Computed values

Task: estimate the HSEsol result for the vacancy-hafnium pair (V(In)–Hf(In)) in InGaZnO4 (P2/m) (cation-ordered structure, lowest-energy configuration for each charge state) (remark: not checked against measurements).
Answer: lowest principal value of the elastic dipole tensor for q = -2, E_F = E_VBM (positive = expansive) -2.0 eV, middle of the three eigenvalues of the elastic dipole P, charge state q = -2, Fermi level pinned at the VBM, P > 0 for expansion 0.4 eV and largest eigenvalue of the defect force-dipole tensor at charge -2, with the Fermi level at the valence band edge (positive when the defect expands the lattice) 0.9 eV

Q: What does DD-PBE0 on HSE06 geometries give for the vacancy-tin pair (V(O)–Sn(Si)) in low quartz (SiO2) (+1 charge state, S = 1/2, symmetry close to C1) (remark: this charge is never the stable one)?
A: The combined contribution of all oxygen atoms to the net spin magnetisation is 0.34 electrons, the combined contribution of all silicon atoms to the net spin magnetisation is 0.01 electrons and the combined contribution of all tin atoms to the net spin magnetisation is 0.65 electrons.